Relaxed structures from a DFT study of the etch step *GeF + HCl(g) → *GeF-Cl + H (on 1 O) (HCl splitting its H-Cl bond) on fluorinated rutile GeO2(110), with 5.6 terminal F and 5.6 bridging F per nm²

They can include metastable forms, forms that only their symmetry keeps from distorting, and reference structures, such as a clean host or a free molecule. Many lattices were held, and may come from another functional. Learned potentials proposed many of the starting structures, and made any amorphous part.

A slab (24 F, 48 Ge and 84 O atoms), relaxed in r2SCAN+rVV10 with the first 78 atoms held:
156
Lattice="10.6193 0 0 3.3333 10.0826 0 0 0 30" pbc="T T F"
F 0 0 6
F 2.326 1.68 6
F 4.652 3.361 6
F 6.977 5.041 6
F 9.302 6.722 6
F 11.627 8.402 6
F 6.473 0.841 6.663
F 8.798 2.521 6.663
F 11.123 4.201 6.662
F 2.83 5.882 6.662
F 5.155 7.562 6.662
F 7.481 9.243 6.663
Ge 0 0.001 7.717
Ge 2.326 1.681 7.717
Ge 4.651 3.361 7.717
Ge 6.977 5.042 7.717
Ge 9.302 6.722 7.717
Ge 11.627 8.403 7.717
O 8.725 0.173 7.83
O 4.22 1.508 7.831
O 11.05 1.853 7.83
O 6.546 3.189 7.831
O 2.756 3.534 7.83
O 8.871 4.869 7.831
O 5.082 5.214 7.83
O 11.196 6.55 7.831
O 7.407 6.895 7.83
O 2.903 8.23 7.83
O 9.733 8.575 7.83
O 5.228 9.91 7.83
Ge 5.31 0.001 7.934
Ge 7.635 1.681 7.934
Ge 9.961 3.361 7.934
Ge 1.667 5.042 7.933
Ge 3.992 6.722 7.933
Ge 6.318 8.403 7.934
O 6.473 0.841 9.081
O 8.798 2.521 9.082
O 11.123 4.201 9.081
O 2.829 5.882 9.081
O 5.155 7.562 9.081
O 7.48 9.243 9.081
O 0.001 0 9.687
O 2.326 1.681 9.687
O 4.651 3.361 9.687
O 6.977 5.041 9.687
O 9.302 6.722 9.687
O 11.628 8.402 9.687
Ge 1.163 0.84 10.883
Ge 3.489 2.521 10.883
Ge 5.814 4.201 10.883
Ge 8.139 5.882 10.883
Ge 10.465 7.562 10.883
Ge 12.79 9.243 10.883
O 8.341 0.704 10.957
Ge 6.473 0.84 11.008
O 4.604 0.977 10.957
O 10.666 2.385 10.957
Ge 8.798 2.521 11.009
O 6.93 2.657 10.957
O 2.373 4.065 10.957
Ge 11.123 4.201 11.009
O 9.255 4.338 10.958
O 4.698 5.745 10.957
Ge 2.83 5.882 11.008
O 11.58 6.018 10.957
O 7.023 7.426 10.957
Ge 5.155 7.562 11.008
O 3.287 7.699 10.958
O 9.349 9.106 10.957
Ge 7.481 9.243 11.008
O 5.612 9.379 10.957
O 0 0.001 12.112
O 2.326 1.681 12.112
O 4.651 3.361 12.112
O 6.976 5.042 12.112
O 9.302 6.722 12.112
O 11.627 8.403 12.112
O 6.474 0.84 12.887
O 8.799 2.52 12.888
O 11.124 4.201 12.888
O 2.831 5.881 12.888
O 5.156 7.562 12.887
O 7.481 9.242 12.887
Ge 0.001 -0.001 13.99
O 8.752 0.136 14.041
O 4.196 1.543 14.041
Ge 2.327 1.68 13.99
O 11.077 1.817 14.042
O 6.521 3.224 14.041
Ge 4.652 3.36 13.99
O 2.784 3.497 14.042
O 8.846 4.904 14.041
Ge 6.978 5.041 13.99
O 5.109 5.178 14.041
O 11.172 6.584 14.041
Ge 9.303 6.721 13.99
O 7.434 6.858 14.042
O 2.878 8.265 14.041
Ge 11.629 8.402 13.99
O 9.76 8.539 14.042
O 5.203 9.945 14.041
Ge 5.311 -0.001 14.116
Ge 7.636 1.68 14.117
Ge 9.962 3.36 14.117
Ge 1.668 5.041 14.117
Ge 3.994 6.721 14.117
Ge 6.319 8.402 14.116
O 6.474 0.84 15.315
O 8.799 2.52 15.315
O 11.125 4.201 15.316
O 2.831 5.881 15.316
O 5.156 7.562 15.315
O 7.482 9.242 15.315
O 0.002 0 15.917
O 2.327 1.68 15.917
O 4.653 3.361 15.917
O 6.978 5.041 15.917
O 9.304 6.721 15.917
O 11.629 8.402 15.917
Ge 1.165 0.84 17.067
Ge 3.49 2.521 17.067
Ge 5.815 4.201 17.067
Ge 8.141 5.881 17.067
Ge 10.466 7.562 17.067
Ge 12.792 9.242 17.067
O 8.369 0.667 17.172
O 4.58 1.013 17.172
O 10.694 2.348 17.172
O 6.905 2.693 17.172
O 2.401 4.028 17.173
O 9.23 4.374 17.172
O 4.726 5.709 17.172
O 11.556 6.054 17.172
O 7.052 7.389 17.172
O 3.262 7.734 17.172
O 9.377 9.069 17.172
O 5.588 9.415 17.172
Ge 6.474 0.84 17.285
Ge 8.8 2.52 17.285
Ge 11.125 4.201 17.285
Ge 2.831 5.881 17.286
Ge 5.157 7.562 17.285
Ge 7.482 9.242 17.285
F 0.002 0 18.34
F 2.327 1.68 18.34
F 4.653 3.361 18.341
F 6.978 5.041 18.34
F 9.304 6.722 18.341
F 11.629 8.402 18.34
F 6.475 0.84 19.007
F 8.801 2.52 19.008
F 11.125 4.201 19.008
F 2.832 5.882 19.008
F 5.158 7.562 19.007
F 7.482 9.243 19.007

A slab (1 Cl, 24 F, 48 Ge, 1 H and 84 O atoms), relaxed in r2SCAN+rVV10 with the first 78 atoms held:
158
Lattice="10.6193 0 0 3.3333 10.0826 0 0 0 30" pbc="T T F"
F 0 0 6
F 2.326 1.68 6
F 4.652 3.361 6
F 6.977 5.041 6
F 9.302 6.722 6
F 11.627 8.402 6
F 6.473 0.841 6.663
F 8.798 2.521 6.663
F 11.123 4.201 6.662
F 2.83 5.882 6.662
F 5.155 7.562 6.662
F 7.481 9.243 6.663
Ge 0 0.001 7.717
Ge 2.326 1.681 7.717
Ge 4.651 3.361 7.717
Ge 6.977 5.042 7.717
Ge 9.302 6.722 7.717
Ge 11.627 8.403 7.717
O 8.725 0.173 7.83
O 4.22 1.508 7.831
O 11.05 1.853 7.83
O 6.546 3.189 7.831
O 2.756 3.534 7.83
O 8.871 4.869 7.831
O 5.082 5.214 7.83
O 11.196 6.55 7.831
O 7.407 6.895 7.83
O 2.903 8.23 7.83
O 9.733 8.575 7.83
O 5.228 9.91 7.83
Ge 5.31 0.001 7.934
Ge 7.635 1.681 7.934
Ge 9.961 3.361 7.934
Ge 1.667 5.042 7.933
Ge 3.992 6.722 7.933
Ge 6.318 8.403 7.934
O 6.473 0.841 9.081
O 8.798 2.521 9.082
O 11.123 4.201 9.081
O 2.829 5.882 9.081
O 5.155 7.562 9.081
O 7.48 9.243 9.081
O 0.001 0 9.687
O 2.326 1.681 9.687
O 4.651 3.361 9.687
O 6.977 5.041 9.687
O 9.302 6.722 9.687
O 11.628 8.402 9.687
Ge 1.163 0.84 10.883
Ge 3.489 2.521 10.883
Ge 5.814 4.201 10.883
Ge 8.139 5.882 10.883
Ge 10.465 7.562 10.883
Ge 12.79 9.243 10.883
O 8.341 0.704 10.957
Ge 6.473 0.84 11.008
O 4.604 0.977 10.957
O 10.666 2.385 10.957
Ge 8.798 2.521 11.009
O 6.93 2.657 10.957
O 2.373 4.065 10.957
Ge 11.123 4.201 11.009
O 9.255 4.338 10.958
O 4.698 5.745 10.957
Ge 2.83 5.882 11.008
O 11.58 6.018 10.957
O 7.023 7.426 10.957
Ge 5.155 7.562 11.008
O 3.287 7.699 10.958
O 9.349 9.106 10.957
Ge 7.481 9.243 11.008
O 5.612 9.379 10.957
O 0 0.001 12.112
O 2.326 1.681 12.112
O 4.651 3.361 12.112
O 6.976 5.042 12.112
O 9.302 6.722 12.112
O 11.627 8.403 12.112
O 6.473 0.841 12.888
O 8.798 2.521 12.888
O 11.123 4.202 12.887
O 2.829 5.882 12.887
O 5.155 7.563 12.887
O 7.481 9.244 12.887
Ge 0.001 0.001 13.99
O 8.751 0.137 14.041
O 4.195 1.544 14.044
Ge 2.326 1.681 13.991
O 11.077 1.818 14.041
O 6.52 3.224 14.042
Ge 4.652 3.362 13.992
O 2.782 3.498 14.041
O 8.845 4.905 14.044
Ge 6.976 5.041 13.992
O 5.107 5.179 14.038
O 11.171 6.585 14.043
Ge 9.302 6.722 13.99
O 7.433 6.859 14.04
O 2.877 8.266 14.042
Ge 11.627 8.403 13.99
O 9.759 8.539 14.041
O 5.203 9.946 14.043
Ge 5.31 0.001 14.117
Ge 7.635 1.681 14.117
Ge 9.961 3.361 14.117
Ge 1.666 5.041 14.115
Ge 3.993 6.722 14.114
Ge 6.319 8.403 14.115
O 6.474 0.84 15.316
O 8.799 2.52 15.316
O 11.125 4.201 15.315
O 2.832 5.881 15.314
O 5.156 7.56 15.314
O 7.481 9.241 15.316
O 0 0.003 15.917
O 2.325 1.684 15.918
O 4.651 3.367 15.918
O 6.971 5.044 15.918
O 9.299 6.725 15.917
O 11.626 8.404 15.917
Ge 1.163 0.844 17.069
Ge 3.489 2.523 17.068
Ge 5.814 4.202 17.078
Ge 8.138 5.882 17.067
Ge 10.463 7.564 17.067
Ge 12.789 9.246 17.066
O 8.367 0.669 17.174
O 4.578 1.012 17.168
O 10.693 2.35 17.175
O 6.904 2.694 17.171
O 2.398 4.034 17.177
O 9.231 4.375 17.167
O 4.723 5.712 17.186
O 11.554 6.057 17.169
O 7.045 7.392 17.178
O 3.261 7.737 17.167
O 9.375 9.071 17.175
O 5.584 9.416 17.172
Ge 6.472 0.842 17.287
Ge 8.798 2.523 17.286
Ge 11.122 4.203 17.287
Ge 2.827 5.884 17.277
Ge 5.154 7.566 17.279
Ge 7.48 9.244 17.286
F 2.326 1.682 18.341
F 4.647 3.352 18.337
F 6.987 5.044 18.338
F 9.303 6.723 18.339
F 11.631 8.402 18.34
F 3.333 10.081 18.341
F 6.471 0.844 19.008
F 8.799 2.525 19.007
F 11.124 4.209 19.008
F 2.822 5.906 19.006
F 5.137 7.572 19.01
F 7.475 9.245 19.008
H 4.612 5.923 20.442
Cl 5.216 4.971 21.057

A slab (1 Cl, 24 F, 48 Ge, 1 H and 84 O atoms), relaxed in r2SCAN+rVV10 with the first 78 atoms held:
158
Lattice="10.6193 0 0 3.3333 10.0826 0 0 0 30" pbc="T T F"
F 0 0 6
F 2.326 1.68 6
F 4.652 3.361 6
F 6.977 5.041 6
F 9.302 6.722 6
F 11.627 8.402 6
F 6.473 0.841 6.663
F 8.798 2.521 6.663
F 11.123 4.201 6.662
F 2.83 5.882 6.662
F 5.155 7.562 6.662
F 7.481 9.243 6.663
Ge 0 0.001 7.717
Ge 2.326 1.681 7.717
Ge 4.651 3.361 7.717
Ge 6.977 5.042 7.717
Ge 9.302 6.722 7.717
Ge 11.627 8.403 7.717
O 8.725 0.173 7.83
O 4.22 1.508 7.831
O 11.05 1.853 7.83
O 6.546 3.189 7.831
O 2.756 3.534 7.83
O 8.871 4.869 7.831
O 5.082 5.214 7.83
O 11.196 6.55 7.831
O 7.407 6.895 7.83
O 2.903 8.23 7.83
O 9.733 8.575 7.83
O 5.228 9.91 7.83
Ge 5.31 0.001 7.934
Ge 7.635 1.681 7.934
Ge 9.961 3.361 7.934
Ge 1.667 5.042 7.933
Ge 3.992 6.722 7.933
Ge 6.318 8.403 7.934
O 6.473 0.841 9.081
O 8.798 2.521 9.082
O 11.123 4.201 9.081
O 2.829 5.882 9.081
O 5.155 7.562 9.081
O 7.48 9.243 9.081
O 0.001 0 9.687
O 2.326 1.681 9.687
O 4.651 3.361 9.687
O 6.977 5.041 9.687
O 9.302 6.722 9.687
O 11.628 8.402 9.687
Ge 1.163 0.84 10.883
Ge 3.489 2.521 10.883
Ge 5.814 4.201 10.883
Ge 8.139 5.882 10.883
Ge 10.465 7.562 10.883
Ge 12.79 9.243 10.883
O 8.341 0.704 10.957
Ge 6.473 0.84 11.008
O 4.604 0.977 10.957
O 10.666 2.385 10.957
Ge 8.798 2.521 11.009
O 6.93 2.657 10.957
O 2.373 4.065 10.957
Ge 11.123 4.201 11.009
O 9.255 4.338 10.958
O 4.698 5.745 10.957
Ge 2.83 5.882 11.008
O 11.58 6.018 10.957
O 7.023 7.426 10.957
Ge 5.155 7.562 11.008
O 3.287 7.699 10.958
O 9.349 9.106 10.957
Ge 7.481 9.243 11.008
O 5.612 9.379 10.957
O 0 0.001 12.112
O 2.326 1.681 12.112
O 4.651 3.361 12.112
O 6.976 5.042 12.112
O 9.302 6.722 12.112
O 11.627 8.403 12.112
O 2.837 5.866 12.836
O 6.484 0.829 12.887
O 8.818 2.519 12.889
O 11.146 4.199 12.911
O 5.151 7.539 12.922
O 7.479 9.223 12.891
O 4.204 1.527 14.028
Ge 2.334 1.665 13.995
O 6.536 3.215 14.036
Ge 4.654 3.357 13.989
O 8.856 4.909 14.034
Ge 6.986 5.033 13.981
O 11.163 6.594 14.023
Ge 9.31 6.72 13.982
O 2.873 8.275 14.019
Ge 11.636 8.391 13.989
O 5.196 9.924 14.033
Ge 3.334 10.073 13.984
O 8.753 0.138 14.074
Ge 7.65 1.685 14.11
O 11.083 1.807 14.076
Ge 9.987 3.376 14.125
O 2.793 3.471 14.057
Ge 1.715 5.061 14.147
O 5.129 5.164 14.053
Ge 3.949 6.682 14.132
O 7.434 6.854 14.075
Ge 6.301 8.385 14.128
O 9.757 8.541 14.074
Ge 8.637 10.078 14.108
O 6.469 0.849 15.309
O 8.82 2.542 15.313
O 2.823 5.901 15.271
O 7.452 9.241 15.319
O 11.149 4.252 15.354
O 5.093 7.536 15.383
O 2.349 1.596 15.916
O 4.69 3.323 15.906
O 7.02 5.021 15.92
O 9.35 6.673 15.934
O 11.658 8.366 15.939
O 3.378 9.991 15.947
Ge 5.897 4.108 17.018
O 8.382 0.695 17.119
Ge 1.182 0.811 17.097
Ge 3.471 2.523 17.052
Ge 8.178 5.847 17.102
Ge 10.412 7.611 17.052
O 9.344 9.086 17.115
Ge 12.766 9.293 17.077
Ge 6.472 0.846 17.249
O 4.571 1.007 17.182
O 10.732 2.328 17.158
O 6.97 2.665 17.161
O 9.318 4.373 17.21
O 7.059 7.362 17.159
O 5.565 9.352 17.226
Ge 8.865 2.535 17.277
O 2.443 3.942 17.255
Ge 11.28 4.149 17.286
O 4.85 5.632 17.314
Ge 5.173 7.512 17.28
Ge 7.462 9.234 17.276
O 11.548 6.17 17.528
O 3.133 7.749 17.618
H 4.448 5.466 18.206
F 4.78 3.294 18.322
F 11.477 8.603 18.334
F 10.595 0.075 18.374
F 2.321 1.562 18.373
F 7.078 4.975 18.358
F 9.239 6.784 18.367
Ge 2.189 6.623 18.742
F 6.504 0.812 18.973
F 8.841 2.484 19.002
F 11.188 4.201 19.036
F 5.197 7.464 19.026
F 7.505 9.208 19.002
Cl 3.361 5.254 19.831
F 12.1 7.291 20.146

A slab (1 Cl, 24 F, 48 Ge, 1 H and 84 O atoms), relaxed in r2SCAN+rVV10 with the first 78 atoms held:
158
Lattice="10.6193 0 0 3.3333 10.0826 0 0 0 30" pbc="T T F"
F 0 0 6
F 2.326 1.68 6
F 4.652 3.361 6
F 6.977 5.041 6
F 9.302 6.722 6
F 11.627 8.402 6
F 6.473 0.841 6.663
F 8.798 2.521 6.663
F 11.123 4.201 6.662
F 2.83 5.882 6.662
F 5.155 7.562 6.662
F 7.481 9.243 6.663
Ge 0 0.001 7.717
Ge 2.326 1.681 7.717
Ge 4.651 3.361 7.717
Ge 6.977 5.042 7.717
Ge 9.302 6.722 7.717
Ge 11.627 8.403 7.717
O 8.725 0.173 7.83
O 4.22 1.508 7.831
O 11.05 1.853 7.83
O 6.546 3.189 7.831
O 2.756 3.534 7.83
O 8.871 4.869 7.831
O 5.082 5.214 7.83
O 11.196 6.55 7.831
O 7.407 6.895 7.83
O 2.903 8.23 7.83
O 9.733 8.575 7.83
O 5.228 9.91 7.83
Ge 5.31 0.001 7.934
Ge 7.635 1.681 7.934
Ge 9.961 3.361 7.934
Ge 1.667 5.042 7.933
Ge 3.992 6.722 7.933
Ge 6.318 8.403 7.934
O 6.473 0.841 9.081
O 8.798 2.521 9.082
O 11.123 4.201 9.081
O 2.829 5.882 9.081
O 5.155 7.562 9.081
O 7.48 9.243 9.081
O 0.001 0 9.687
O 2.326 1.681 9.687
O 4.651 3.361 9.687
O 6.977 5.041 9.687
O 9.302 6.722 9.687
O 11.628 8.402 9.687
Ge 1.163 0.84 10.883
Ge 3.489 2.521 10.883
Ge 5.814 4.201 10.883
Ge 8.139 5.882 10.883
Ge 10.465 7.562 10.883
Ge 12.79 9.243 10.883
O 8.341 0.704 10.957
Ge 6.473 0.84 11.008
O 4.604 0.977 10.957
O 10.666 2.385 10.957
Ge 8.798 2.521 11.009
O 6.93 2.657 10.957
O 2.373 4.065 10.957
Ge 11.123 4.201 11.009
O 9.255 4.338 10.958
O 4.698 5.745 10.957
Ge 2.83 5.882 11.008
O 11.58 6.018 10.957
O 7.023 7.426 10.957
Ge 5.155 7.562 11.008
O 3.287 7.699 10.958
O 9.349 9.106 10.957
Ge 7.481 9.243 11.008
O 5.612 9.379 10.957
O 0 0.001 12.112
O 2.326 1.681 12.112
O 4.651 3.361 12.112
O 6.976 5.042 12.112
O 9.302 6.722 12.112
O 11.627 8.403 12.112
O 6.473 0.84 12.887
O 8.799 2.519 12.887
O 11.124 4.201 12.887
O 2.832 5.881 12.888
O 5.156 7.562 12.888
O 7.481 9.242 12.887
Ge 0 0.001 13.991
O 8.751 0.137 14.042
O 4.195 1.544 14.04
Ge 2.327 1.681 13.99
O 11.076 1.818 14.042
O 6.521 3.225 14.04
Ge 4.652 3.361 13.99
O 2.784 3.498 14.042
O 8.847 4.905 14.04
Ge 6.977 5.042 13.99
O 5.108 5.179 14.042
O 11.172 6.584 14.037
Ge 9.303 6.723 13.991
O 7.434 6.859 14.043
O 2.877 8.265 14.041
Ge 11.628 8.401 13.992
O 9.759 8.539 14.041
O 5.203 9.946 14.04
Ge 5.311 0 14.115
Ge 7.636 1.681 14.118
Ge 9.96 3.361 14.115
Ge 1.668 5.042 14.114
Ge 3.993 6.723 14.117
Ge 6.318 8.403 14.117
O 6.474 0.84 15.315
O 8.799 2.523 15.316
O 11.124 4.204 15.314
O 2.828 5.883 15.316
O 5.154 7.563 15.315
O 7.483 9.242 15.314
O 2.326 1.68 15.917
O 4.654 3.36 15.917
O 6.981 5.039 15.917
O 9.309 6.72 15.917
O 11.629 8.396 15.919
O 3.335 10.081 15.918
Ge 1.166 0.837 17.068
Ge 3.493 2.517 17.066
Ge 5.818 4.2 17.068
Ge 8.142 5.882 17.066
Ge 10.466 7.562 17.079
Ge 12.792 9.24 17.068
O 8.37 0.669 17.169
O 4.581 1.012 17.17
O 10.697 2.348 17.171
O 6.907 2.694 17.172
O 2.4 4.026 17.17
O 9.237 4.373 17.18
O 4.726 5.708 17.168
O 11.556 6.05 17.189
O 7.05 7.39 17.166
O 3.263 7.731 17.178
O 9.378 9.069 17.171
O 5.588 9.414 17.172
Ge 6.476 0.839 17.285
Ge 8.801 2.519 17.287
Ge 11.128 4.197 17.275
Ge 2.835 5.88 17.285
Ge 5.158 7.561 17.286
Ge 7.483 9.24 17.286
F 0.003 0.002 18.34
F 2.329 1.68 18.34
F 4.655 3.358 18.34
F 6.979 5.041 18.339
F 9.291 6.721 18.336
F 11.633 8.41 18.339
F 6.474 0.846 19.006
F 8.809 2.525 19.01
F 11.143 4.176 19.011
F 2.836 5.861 19.01
F 5.161 7.558 19.007
F 7.484 9.242 19.006
H 11.279 5.637 20.425
Cl 10.901 6.694 21.051

A slab (1 Cl, 24 F, 48 Ge, 1 H and 84 O atoms), relaxed in r2SCAN+rVV10 with the first 78 atoms held:
158
Lattice="10.6193 0 0 3.3333 10.0826 0 0 0 30" pbc="T T F"
F 0 0 6
F 2.326 1.68 6
F 4.652 3.361 6
F 6.977 5.041 6
F 9.302 6.722 6
F 11.627 8.402 6
F 6.473 0.841 6.663
F 8.798 2.521 6.663
F 11.123 4.201 6.662
F 2.83 5.882 6.662
F 5.155 7.562 6.662
F 7.481 9.243 6.663
Ge 0 0.001 7.717
Ge 2.326 1.681 7.717
Ge 4.651 3.361 7.717
Ge 6.977 5.042 7.717
Ge 9.302 6.722 7.717
Ge 11.627 8.403 7.717
O 8.725 0.173 7.83
O 4.22 1.508 7.831
O 11.05 1.853 7.83
O 6.546 3.189 7.831
O 2.756 3.534 7.83
O 8.871 4.869 7.831
O 5.082 5.214 7.83
O 11.196 6.55 7.831
O 7.407 6.895 7.83
O 2.903 8.23 7.83
O 9.733 8.575 7.83
O 5.228 9.91 7.83
Ge 5.31 0.001 7.934
Ge 7.635 1.681 7.934
Ge 9.961 3.361 7.934
Ge 1.667 5.042 7.933
Ge 3.992 6.722 7.933
Ge 6.318 8.403 7.934
O 6.473 0.841 9.081
O 8.798 2.521 9.082
O 11.123 4.201 9.081
O 2.829 5.882 9.081
O 5.155 7.562 9.081
O 7.48 9.243 9.081
O 0.001 0 9.687
O 2.326 1.681 9.687
O 4.651 3.361 9.687
O 6.977 5.041 9.687
O 9.302 6.722 9.687
O 11.628 8.402 9.687
Ge 1.163 0.84 10.883
Ge 3.489 2.521 10.883
Ge 5.814 4.201 10.883
Ge 8.139 5.882 10.883
Ge 10.465 7.562 10.883
Ge 12.79 9.243 10.883
O 8.341 0.704 10.957
Ge 6.473 0.84 11.008
O 4.604 0.977 10.957
O 10.666 2.385 10.957
Ge 8.798 2.521 11.009
O 6.93 2.657 10.957
O 2.373 4.065 10.957
Ge 11.123 4.201 11.009
O 9.255 4.338 10.958
O 4.698 5.745 10.957
Ge 2.83 5.882 11.008
O 11.58 6.018 10.957
O 7.023 7.426 10.957
Ge 5.155 7.562 11.008
O 3.287 7.699 10.958
O 9.349 9.106 10.957
Ge 7.481 9.243 11.008
O 5.612 9.379 10.957
O 0 0.001 12.112
O 2.326 1.681 12.112
O 4.651 3.361 12.112
O 6.976 5.042 12.112
O 9.302 6.722 12.112
O 11.627 8.403 12.112
O 6.473 0.841 12.887
O 8.798 2.521 12.887
O 11.123 4.202 12.887
O 2.829 5.882 12.887
O 5.155 7.564 12.887
O 7.481 9.244 12.887
Ge 0 0.001 13.99
O 8.751 0.137 14.041
O 4.195 1.545 14.043
Ge 2.326 1.681 13.99
O 11.076 1.818 14.041
O 6.52 3.225 14.041
Ge 4.652 3.362 13.992
O 2.783 3.499 14.041
O 8.845 4.905 14.043
Ge 6.976 5.042 13.992
O 5.107 5.18 14.039
O 11.171 6.585 14.042
Ge 9.302 6.722 13.989
O 7.433 6.86 14.041
O 2.877 8.266 14.042
Ge 11.627 8.403 13.99
O 9.759 8.54 14.041
O 5.203 9.946 14.042
Ge 5.31 0.001 14.117
Ge 7.635 1.681 14.117
Ge 9.96 3.362 14.117
Ge 1.667 5.041 14.116
Ge 3.992 6.722 14.114
Ge 6.319 8.403 14.115
O 6.473 0.841 15.315
O 8.798 2.521 15.315
O 11.125 4.201 15.315
O 2.831 5.882 15.315
O 5.155 7.561 15.314
O 7.48 9.242 15.315
O 0.001 0.002 15.917
O 2.326 1.683 15.917
O 4.651 3.367 15.918
O 6.972 5.044 15.917
O 9.3 6.724 15.916
O 11.627 8.403 15.917
Ge 1.163 0.843 17.068
Ge 3.489 2.523 17.067
Ge 5.814 4.202 17.078
Ge 8.139 5.882 17.065
Ge 10.463 7.564 17.068
Ge 12.789 9.246 17.065
O 8.367 0.67 17.171
O 4.578 1.012 17.169
O 10.693 2.349 17.172
O 6.903 2.695 17.174
O 2.398 4.033 17.177
O 9.231 4.374 17.167
O 4.724 5.712 17.186
O 11.554 6.057 17.171
O 7.045 7.392 17.176
O 3.261 7.737 17.169
O 9.375 9.07 17.172
O 5.584 9.416 17.173
Ge 6.472 0.842 17.286
Ge 8.798 2.523 17.286
Ge 11.123 4.202 17.285
Ge 2.827 5.884 17.281
Ge 5.154 7.566 17.276
Ge 7.481 9.244 17.285
F 10.618 0 18.341
F 2.325 1.681 18.34
F 4.645 3.352 18.338
F 6.99 5.046 18.336
F 9.301 6.723 18.339
F 11.628 8.404 18.34
F 6.473 0.839 19.007
F 8.8 2.522 19.007
F 11.121 4.206 19.007
F 2.826 5.903 19.008
F 5.141 7.575 19.01
F 7.477 9.244 19.007
H 4.814 6.006 20.467
Cl 5.331 4.976 21.033

A slab (1 Cl, 24 F, 48 Ge, 1 H and 84 O atoms), relaxed in r2SCAN+rVV10 with the first 78 atoms held:
158
Lattice="10.6193 0 0 3.3333 10.0826 0 0 0 30" pbc="T T F"
F 0 0 6
F 2.326 1.68 6
F 4.652 3.361 6
F 6.977 5.041 6
F 9.302 6.722 6
F 11.627 8.402 6
F 6.473 0.841 6.663
F 8.798 2.521 6.663
F 11.123 4.201 6.662
F 2.83 5.882 6.662
F 5.155 7.562 6.662
F 7.481 9.243 6.663
Ge 0 0.001 7.717
Ge 2.326 1.681 7.717
Ge 4.651 3.361 7.717
Ge 6.977 5.042 7.717
Ge 9.302 6.722 7.717
Ge 11.627 8.403 7.717
O 8.725 0.173 7.83
O 4.22 1.508 7.831
O 11.05 1.853 7.83
O 6.546 3.189 7.831
O 2.756 3.534 7.83
O 8.871 4.869 7.831
O 5.082 5.214 7.83
O 11.196 6.55 7.831
O 7.407 6.895 7.83
O 2.903 8.23 7.83
O 9.733 8.575 7.83
O 5.228 9.91 7.83
Ge 5.31 0.001 7.934
Ge 7.635 1.681 7.934
Ge 9.961 3.361 7.934
Ge 1.667 5.042 7.933
Ge 3.992 6.722 7.933
Ge 6.318 8.403 7.934
O 6.473 0.841 9.081
O 8.798 2.521 9.082
O 11.123 4.201 9.081
O 2.829 5.882 9.081
O 5.155 7.562 9.081
O 7.48 9.243 9.081
O 0.001 0 9.687
O 2.326 1.681 9.687
O 4.651 3.361 9.687
O 6.977 5.041 9.687
O 9.302 6.722 9.687
O 11.628 8.402 9.687
Ge 1.163 0.84 10.883
Ge 3.489 2.521 10.883
Ge 5.814 4.201 10.883
Ge 8.139 5.882 10.883
Ge 10.465 7.562 10.883
Ge 12.79 9.243 10.883
O 8.341 0.704 10.957
Ge 6.473 0.84 11.008
O 4.604 0.977 10.957
O 10.666 2.385 10.957
Ge 8.798 2.521 11.009
O 6.93 2.657 10.957
O 2.373 4.065 10.957
Ge 11.123 4.201 11.009
O 9.255 4.338 10.958
O 4.698 5.745 10.957
Ge 2.83 5.882 11.008
O 11.58 6.018 10.957
O 7.023 7.426 10.957
Ge 5.155 7.562 11.008
O 3.287 7.699 10.958
O 9.349 9.106 10.957
Ge 7.481 9.243 11.008
O 5.612 9.379 10.957
O 0 0.001 12.112
O 2.326 1.681 12.112
O 4.651 3.361 12.112
O 6.976 5.042 12.112
O 9.302 6.722 12.112
O 11.627 8.403 12.112
O 2.815 5.892 12.849
O 6.461 0.859 12.887
O 8.798 2.542 12.889
O 11.126 4.227 12.913
O 5.138 7.576 12.9
O 7.461 9.253 12.89
Ge 10.612 0.014 13.987
O 8.742 0.154 14.023
Ge 2.323 1.698 13.989
O 11.082 1.831 14.028
Ge 4.642 3.371 13.993
O 2.786 3.508 14.028
Ge 6.967 5.044 13.987
O 5.108 5.173 14.01
Ge 9.285 6.733 13.995
O 7.412 6.859 14.017
Ge 11.617 8.414 13.987
O 9.743 8.551 14.019
O 4.189 1.547 14.075
Ge 7.642 1.692 14.112
O 6.517 3.227 14.078
Ge 9.981 3.38 14.127
O 8.838 4.912 14.08
O 11.148 6.602 14.06
Ge 3.966 6.703 14.093
O 2.871 8.29 14.051
Ge 6.302 8.398 14.124
O 5.197 9.954 14.081
Ge 8.636 10.081 14.11
Ge 1.689 5.086 14.156
O 6.476 0.83 15.308
O 8.826 2.527 15.313
O 2.848 5.925 15.282
O 5.143 7.496 15.341
O 7.472 9.215 15.315
O 11.187 4.2 15.363
O 10.581 0.07 15.914
O 2.284 1.769 15.941
O 4.606 3.414 15.942
O 6.894 5.109 15.941
O 9.209 6.776 15.913
O 11.584 8.445 15.9
H 2.83 7.046 16.459
Ge 12.73 9.307 17.039
Ge 1.131 0.881 17.082
O 4.564 0.984 17.109
Ge 3.503 2.479 17.084
O 6.925 2.692 17.106
Ge 5.843 4.159 17.079
O 9.211 4.409 17.145
Ge 8.102 5.905 17.092
Ge 10.437 7.549 17.058
O 3.192 7.757 17.092
O 5.536 9.423 17.122
O 8.354 0.72 17.17
O 10.709 2.414 17.237
O 11.473 6.122 17.213
O 6.962 7.388 17.238
O 9.344 9.065 17.189
Ge 6.467 0.834 17.256
Ge 8.82 2.564 17.28
Ge 11.112 4.366 17.311
Ge 5.079 7.576 17.265
Ge 7.441 9.232 17.275
O 2.509 4.016 17.599
O 4.698 5.612 17.576
F 4.8 3.145 18.33
F 11.583 8.525 18.312
F 13.917 10.063 18.331
F 2.339 1.585 18.367
F 7.025 4.988 18.369
F 9.183 6.746 18.369
Ge 3.339 5.174 18.763
F 6.435 0.88 18.978
F 8.753 2.571 19.004
F 4.967 7.681 18.994
F 7.411 9.289 18.999
F 11.072 4.274 19.05
Cl 2.293 6.598 19.845
F 4.005 4.373 20.118
